Calculated properties

crystal, space group, case, method, result
BaSnSb2, P21/m, -, r2SCAN+rVV10, bulk modulus 36 GPa
maricite-type AgMnVO₄, -, "(101) facet, on: anion, u: V 3", r2SCAN+U with 3 eV on V, adsorption energy of H on an anion -0.53 eV
InGeTe₂, "R3̄m, rhombohedral", (101̄7) facet, r2SCAN+rVV10, work function 4.46 eV
Nb₂P₄O₁₅, "P2₁, monoclinic", -, r²SCAN, density 3.09 g/cm³; energy above competing phases 15 meV/atom; cohesive energy 5.79 eV/atom